Simulation summary

tetragonal hafnium silver germanide HfAgGe [I4/mmm] by DFT-PBEsol => density of states within about 0.2 eV of the Fermi level 0.242 states/eV per atom
monoclinic intermetallic CuAl$_3$ [C2/m], +2.4% uniaxial strain along [100] by DFT (LDA) => density of states within about 0.2 eV of the Fermi level 0.353 states/eV per atom
SnGa2Te4 [I-4m2], at 4 GPa by DFT-PBE => density of states within about 0.2 eV of the Fermi level 0.462 states/eV per atom
hexagonal molybdenum zirconium nitride MoZrN$_2$ [P-6m2] by DFT (LDA) => density of states within about 0.2 eV of the Fermi level 0.536 states/eV per atom